Computed values

With r²SCAN, we obtain for W3MoO12 (I4mm) (+1.6% [001] uniaxial strain) (remark: doubtful) an electron effective mass of 0.27 m_e.
With PBE, we obtain for CdZnIn4O8 (F-43m) an electron effective mass of 0.17 m_e.
Calculations on a two-dimensional crystal of ZrTi2S6 with PBEsol (remark: doubtful: the gap is so narrow that the bands may be inverted) yield an electron effective mass of 0.48 m_e.
Calculations on half-Heusler TaFeSb (F-43m) (+3% [110] uniaxial strain) with LDA yield an electron effective mass of 0.34 m_e.
Calculations on alpha-WO3 (P4/ncc) ((001)-plane biaxial strain: +3.6%, cell clamped out of plane) with r²SCAN (remark: doubtful) yield an electron effective mass of 0.28 m_e. Experimentally, unstrained WO3 (P21/c) has an electron mass of 0.9 m_e (298 K, approximate value).
With GLLB-SC, we obtain for a sheet of Hf2ZrS6 (-0.75% biaxial strain in its plane) (remark: doubtful) an electron effective mass of 0.46 m_e.
Calculations on baddeleyite-type TiO2 with LDA yield an electron effective mass of 1.83 m_e. As measured, TiO2 (anatase, I41/amd) has an electron mass of 1 m_e (approximate).
Calculations on BaSrTi2O6 (P4/mmm) (keeping the BaSrHf2O6 lattice) with r²SCAN (remark: doubtful) yield an electron effective mass of 0.71 m_e.
Calculations on Ga2Al2AsP3 (Fmm2) (under uniaxial strain of +2% in the [010] direction, other dimensions fixed) with rSCAN yield an electron effective mass of 0.19 m_e.
Calculations on Ca4PSbO (I4mm) (-0.8% equibiaxial strain in (001)) with PBEsol yield an electron effective mass of 0.23 m_e.
With r²SCAN, we obtain for Cs3As5O9 (P31m) an electron effective mass of 0.61 m_e.
With GLLB-SC, we obtain for Ba2S3 (I4_1md) (remark: doubtful) an electron effective mass of 0.71 m_e.
With PBE, we obtain for Cs2HfF6 (Fm-3m) (pressurized to 5 GPa) an electron effective mass of 5.44 m_e.
With LDA, we obtain for La3NbO7 (Cmcm) (+1.2% [100] uniaxial strain) (remark: doubtful) an electron effective mass of 1.53 m_e.
Calculations on YSc2In2N5 (R3m) (-0.75% [11-20] uniaxial strain) with PBEsol (remark: doubtful) yield an electron effective mass of 0.53 m_e.
With WC, we obtain for CaHfO2F2 (R3m) an electron effective mass of 1.61 m_e.